We ran AMSET without the carriers' screening of phonons (r2SCAN's bands fitted to HSE06's, with spin-orbit coupling) on TeSe<sub>5</sub> [C2] and found that its mobility with 10¹⁹ electrons per cm³ at 300 K by AMSET is 215 cm²/(V s).
We ran AMSET without the carriers' screening of phonons (r2SCAN's bands fitted to HSE06's, with spin-orbit coupling) on chalcopyrite ZnGeAs<sub>2</sub> and found that its mobility with 10¹⁹ electrons per cm³ at 300 K by AMSET is 1450 cm²/(V s).